Simulation summary

formula  symmetry  system  theory  result
WTaS2Se2  Pm, #6  point defect Br_Se (site 1 of 4), 1 in 8  r2SCAN+D3(BJ)  substitutional energy 0.7 eV
Ga5Sr  P6/mmm, #191  (11-20)-oriented surface, 9.1 Å film  optB88-vdW  electron work function 3.6 eV
fluorite-type PtSn2  Fm-3m  -  LDA  DOS within ~0.4 eV of EF 0.379 states/eV per atom
ZnTi3N  P63/mmc, #194  point defect As_N, 1 in 6  r²SCAN  a-axis length 5.740 Å; lattice parameter c 5.032 Å; average distance from the impurity site to the 6 nearest atoms 2.371 Å; relative variation of the volume per atom 5.287 %